First-principles data

sillenite Bi12TiO20, carriers: electrons; HSE06 without spin-orbit coupling, at 300 K; density-of-states mass of the electrons in HSE06 without spin-orbit coupling: 1.61 mₑ